Calculated properties

compound, symmetry, case, functional, remark, result
zinc-blende CdTe, F-43m, "vacancy of Te next to a vacancy of Te, in its lowest form at each charge", r2SCAN, the pair may not be bound; not checked against measurements, (2+/4+) thermodynamic transition level above the valence band edge 0.06 eV; pressure coefficient of the (+4/+2) transition level relative to the valence band maximum -195 meV/GPa; pressure coefficient of EC − ε(+4/+2) 275 meV/GPa
amorphous Si52N56H16 (a model of Si-rich SiN:H at 13 at.% H concentration), -, "reaction Si-Si + H2 → Si-H + H-Si of one molecule with one Si-Si bond, at one 2.37 Å bond picked as typical, with the attacked Si bonded to 1 H, 2 N and 1 Si, and the leaving Si to 2 N and 2 Si at angles of 105°, 115° and 124° to the bond, at the transition state", r²SCAN+rVV10, the glass is a bond-switching model; other bonds change too; the highest of 2 saddles; a higher saddle may lie on the way, Bader charge on the attacked Si atom 2.44 e; Bader charge q(Si) of the leaving atom 1.60 e; QTAIM charge of the molecule's attacking H atom -0.01 e; q_Bader(transferred H) -0.28 e